rhombohedral F1 H4 K5 (R3̄m) / r2SCAN / absorption edge at α = 10 μm⁻¹: 4.171 eV / reflectivity at 589 nm: 5.693 % / refractive index at a wavelength of 589 nm: 1.627 / extinction coefficient κ (λ = 589 nm): 0.000 / refractive index at a wavelength of 193 nm: 1.064 / extinction coefficient κ (λ = 193 nm): 0.975
Pb5GeO8 (P-1), on the lattice of SnPb5O8 / rev-vdW-DF2 / absorption edge at α = 10 μm⁻¹: 2.351 eV / reflectivity at 589 nm: 25.69 % / refractive index at a wavelength of 589 nm: 3.055 / extinction coefficient κ (λ = 589 nm): 0.052 / refractive index at a wavelength of 193 nm: 1.492 / extinction coefficient κ (λ = 193 nm): 1.393
CuAu-type CuInS₂, under biaxial strain of -1.6% in the (001) plane / GW (G0W0@HSE06) / absorption edge at α = 10 μm⁻¹: 2.465 eV / reflectivity at 589 nm: 23.29 % / refractive index at a wavelength of 589 nm: 2.821 / extinction coefficient κ (λ = 589 nm): 0.331 / refractive index at a wavelength of 193 nm: 2.518 / extinction coefficient κ (λ = 193 nm): 1.416 [expt.: unstrained CuInS2 (chalcopyrite, I-42d): refractive index 2.6]
rhombohedral Cl6 Cs1 I1 (R3̄), under biaxial strain of -4.5% in the (0001) plane / PBEsol+D3(BJ) / absorption edge at α = 10 μm⁻¹: 2.372 eV / reflectivity at 589 nm: 27.15 % / refractive index at a wavelength of 589 nm: 3.176 / extinction coefficient κ (λ = 589 nm): 0.006 / refractive index at a wavelength of 193 nm: 1.316 / extinction coefficient κ (λ = 193 nm): 0.000
LuSiNO2 (Imma) / PBEsol / absorption edge at α = 10 μm⁻¹: 4.738 eV / reflectivity at 589 nm: 17.54 % / refractive index at a wavelength of 589 nm: 2.441 / extinction coefficient κ (λ = 589 nm): 0.001 / refractive index at a wavelength of 193 nm: 2.971 / extinction coefficient κ (λ = 193 nm): 1.215
beta-ZnMoO₄ / HSE06 / absorption edge at α = 10 μm⁻¹: 4.407 eV / reflectivity at 589 nm: 15.64 % / refractive index at a wavelength of 589 nm: 2.308 / extinction coefficient κ (λ = 589 nm): 0.000 / refractive index at a wavelength of 193 nm: 2.001
hexagonal Al1 Ga1 Se2 (P6̄m2), under biaxial strain of -1% in the (0001) plane / DD-r²SCANH / absorption edge at α = 10 μm⁻¹: 3.953 eV / reflectivity at 589 nm: 20.08 % / refractive index at a wavelength of 589 nm: 2.624 / extinction coefficient κ (λ = 589 nm): 0.000 / refractive index at a wavelength of 193 nm: 2.692 / extinction coefficient κ (λ = 193 nm): 2.196
trigonal Ag3 As2 La1 (P3̄m1) / r2SCAN / absorption edge at α = 10 μm⁻¹: 1.106 eV / reflectivity at 589 nm: 50.24 % / refractive index at a wavelength of 589 nm: 3.952 / extinction coefficient κ (λ = 589 nm): 2.692 / refractive index at a wavelength of 193 nm: 1.526 / extinction coefficient κ (λ = 193 nm): 1.911
tetragonal Ag1 Cr1 Li1 O4 (I4̄), +3.6% [001] uniaxial strain / WC / absorption edge at α = 10 μm⁻¹: 2.192 eV / reflectivity at 589 nm: 24.86 % / refractive index at a wavelength of 589 nm: 2.961 / extinction coefficient κ (λ = 589 nm): 0.273 / refractive index at a wavelength of 193 nm: 2.048 / extinction coefficient κ (λ = 193 nm): 0.842
orthorhombic Al1 Cu1 Hg2 Te4 (Pmn2₁), -3% [100] uniaxial strain / PBEsol / absorption edge at α = 10 μm⁻¹: 1.665 eV / reflectivity at 589 nm: 40.35 % / refractive index at a wavelength of 589 nm: 4.028 / extinction coefficient κ (λ = 589 nm): 1.316 / refractive index at a wavelength of 193 nm: 1.317 / extinction coefficient κ (λ = 193 nm): 2.124
rhombohedral Ca1 F6 Si1 (R3̄), -1% [0001] uniaxial strain / PBE0 / absorption edge at α = 10 μm⁻¹: 11.41 eV / reflectivity at 589 nm: 2.117 % / refractive index at a wavelength of 589 nm: 1.341 / extinction coefficient κ (λ = 589 nm): 0.000 / refractive index at a wavelength of 193 nm: 1.380 / extinction coefficient κ (λ = 193 nm): 0.000
Mg8SnSi3O16 (Pm) / r2SCAN / absorption edge at α = 10 μm⁻¹: 4.779 eV / reflectivity at 589 nm: 6.914 % / refractive index at a wavelength of 589 nm: 1.714 / extinction coefficient κ (λ = 589 nm): 0.000 / refractive index at a wavelength of 193 nm: 1.772 / extinction coefficient κ (λ = 193 nm): 0.091
triclinic As2 B7 N3 Sb2 (P1) / r2SCAN / absorption edge at α = 10 μm⁻¹: 2.830 eV / reflectivity at 589 nm: 30.43 % / refractive index at a wavelength of 589 nm: 3.460 / extinction coefficient κ (λ = 589 nm): 0.021 / refractive index at a wavelength of 193 nm: 2.895 / extinction coefficient κ (λ = 193 nm): 2.453
trigonal Hf1 Pt1 S8 Sn2 (P3m1), under biaxial strain of +2.4% in the (0001) plane / r²SCAN+rVV10 / absorption edge at α = 10 μm⁻¹: 1.983 eV / reflectivity at 589 nm: 34.20 % / refractive index at a wavelength of 589 nm: 3.672 / extinction coefficient κ (λ = 589 nm): 0.704 / refractive index at a wavelength of 193 nm: 2.288 / extinction coefficient κ (λ = 193 nm): 1.836
Hg3MgS2Se2 (Cmm2) / B1WC / absorption edge at α = 10 μm⁻¹: 2.400 eV / reflectivity at 589 nm: 23.48 % / refractive index at a wavelength of 589 nm: 2.843 / extinction coefficient κ (λ = 589 nm): 0.306 / refractive index at a wavelength of 193 nm: 2.208 / extinction coefficient κ (λ = 193 nm): 1.334
Zn5HgSe3Te3 (P3m1) / HSE12 / absorption edge at α = 10 μm⁻¹: 3.399 eV / reflectivity at 589 nm: 22.67 % / refractive index at a wavelength of 589 nm: 2.802 / extinction coefficient κ (λ = 589 nm): 0.193 / refractive index at a wavelength of 193 nm: 2.412 / extinction coefficient κ (λ = 193 nm): 1.972
orthorhombic Br3 I1 Mg1 Rb2 (Immm), external pressure of 1.5 GPa / r2SCAN / absorption edge at α = 10 μm⁻¹: 5.654 eV / reflectivity at 589 nm: 8.284 % / refractive index at a wavelength of 589 nm: 1.808 / extinction coefficient κ (λ = 589 nm): 0.000 / refractive index at a wavelength of 193 nm: 2.366 / extinction coefficient κ (λ = 193 nm): 0.457
2H-YCuO₂ (P6₃/mmc), under biaxial strain of -3% in the (0001) plane / PBEsol / absorption edge at α = 10 μm⁻¹: 2.881 eV / reflectivity at 589 nm: 19.04 % / refractive index at a wavelength of 589 nm: 2.549 / extinction coefficient κ (λ = 589 nm): 0.000 / refractive index at a wavelength of 193 nm: 1.795 / extinction coefficient κ (λ = 193 nm): 0.773
BeCd2Te3 (Cmc21) / DD-r²SCANH / absorption edge at α = 10 μm⁻¹: 3.450 eV / reflectivity at 589 nm: 22.53 % / refractive index at a wavelength of 589 nm: 2.807 / extinction coefficient κ (λ = 589 nm): 0.000 / refractive index at a wavelength of 193 nm: 2.104 / extinction coefficient κ (λ = 193 nm): 2.539
orthorhombic Ba2 Ga2 O5 (Imma) / PBEsol / absorption edge at α = 10 μm⁻¹: 3.639 eV / reflectivity at 589 nm: 15.80 % / refractive index at a wavelength of 589 nm: 2.294 / extinction coefficient κ (λ = 589 nm): 0.217 / refractive index at a wavelength of 193 nm: 2.321 / extinction coefficient κ (λ = 193 nm): 0.856
monoclinic Hg1 Mg3 S1 Se3 (Pm) / M06-HF / absorption edge at α = 10 μm⁻¹: 7.113 eV / reflectivity at 589 nm: 8.874 % / refractive index at a wavelength of 589 nm: 1.849 / extinction coefficient κ (λ = 589 nm): 0.000 / refractive index at a wavelength of 193 nm: 2.177 / extinction coefficient κ (λ = 193 nm): 0.000
monoclinic Cs1 I2 O6 Rb1 (Pm) / r2SCAN / absorption edge at α = 10 μm⁻¹: 3.930 eV / reflectivity at 589 nm: 10.90 % / refractive index at a wavelength of 589 nm: 1.986 / extinction coefficient κ (λ = 589 nm): 0.000 / refractive index at a wavelength of 193 nm: 1.811 / extinction coefficient κ (λ = 193 nm): 0.705
monoclinic Cu2 Hf1 S1 Se2 (C2/m) / HSE06 / absorption edge at α = 10 μm⁻¹: 2.375 eV / reflectivity at 589 nm: 30.36 % / refractive index at a wavelength of 589 nm: 3.434 / extinction coefficient κ (λ = 589 nm): 0.253 / refractive index at a wavelength of 193 nm: 2.392 / extinction coefficient κ (λ = 193 nm): 1.642
stannite-type Cu₂HgSnSe₄, under biaxial strain of +2% in the (001) plane / MVS / absorption edge at α = 10 μm⁻¹: 1.548 eV / reflectivity at 589 nm: 25.30 % / refractive index at a wavelength of 589 nm: 2.687 / extinction coefficient κ (λ = 589 nm): 0.891 / refractive index at a wavelength of 193 nm: 2.043 / extinction coefficient κ (λ = 193 nm): 1.493